First-principles data

Na3NbO8 [I-42m] / DFT (r2SCAN) (remark: doubtful) / orientationally averaged effective hole mass (harmonic average) 4.863 mₑ
tetragonal CaTiO3 [I4/mcm], -1.5% uniaxial strain along [110] / DFT (PBEsol) / orientationally averaged effective hole mass (harmonic average) 0.663 mₑ / strain energy per atom 2.334 meV/atom / σ_uniaxial (tensile > 0) -4.565 GPa